1. TiMoS₃ [P2₁/m], -2.25% biaxial strain parallel to (001): rSCAN density of states N(E) averaged over approximately EF ± 0.2 eV 0.332 states/eV per atom
2. InGa₃AlSb₅ [Imm2]: SevenNet-0 (machine-learned potential) bulk modulus B0 41 GPa
3. Sr₂PtTeO₆ [I4/m], P = 2 GPa: PET-MAD-S 1.6 (machine-learned potential) V/N 13 Å³ per atom
4. GeZrBi₂Br₂, two-dimensional structure, in the unit cell of HfZrBi₂Br₂: MS2 computed electronic band gap 0.0 eV